Computed values

Within r2SCAN, tetragonal Ti4TaBi2 (I4/mcm) is found to have an electronic density of states at the Fermi level N(EF) of 0.72 per eV per atom. triclinic MgAu5In4 (P1) was studied in r2SCAN, where its electronic density of states at the Fermi level N(EF) equals 0.31 per eV per atom. K2PuHfS4 (P2/m) was studied in r2SCAN, where its electronic density of states at the Fermi level N(EF) equals 0.38 per eV per atom. Within r2SCAN+U, Sr2CoMnO6 (I4/mmm) is found to have an electronic density of states at the Fermi level N(EF) of 0.47 per eV per atom.